DFT results

LDA gives CdSnSe2 (P4/mmm) a V/N of 23 Å³ per atom.

vdW-DF3-opt2 predicts that Ge1 Pt1 Si1 (Pmn2₁) has a V/N of 17 Å³ per atom.